First-principles data

| Formula | Symmetry | System | Theory | Theoretical largest Eg near the Fermi energy [eV] | Theoretical E_gap (HOMO-LUMO) [eV] |
|---|---|---|---|---|---|
| trigonal Ga3PAs2 | P3m1, trigonal | N dopant on a P site (site 1 of 2), 1 in every 6 substituted | hybrid DFT (HSE06) | 0.584 | 0.584 |